Simulation summary

crystal & symmetry & method & remark & net spin moment [μ_B/atom] \\
\hline
CrF$_2$ & P2$_1$/c & r2SCAN+D3 & D3 may have made this false & 1.3 \\